Calculated properties

formula & symmetry & system & theory & calculated E$_{gap}$ [eV] & measured \\
\hline
4H-CSi & - & - & HSE06@PBE & 3.20 & band gap = 3.26 eV (4H, 300 K) \\
zincblende CSn & F$\bar{4}$3m, no. 216 & - & DFT-LDA & 0.82 & - \\
ScInAlN3 & P3m1 & on the lattice of ScInGaN3 & GGA-PBE & 1.70 & - \\
triclinic ordered Ga$_{0.5}$Al$_{0.5}$As & P1, no. 1 & Cm order & DFT-LDA & 1.03 & - \\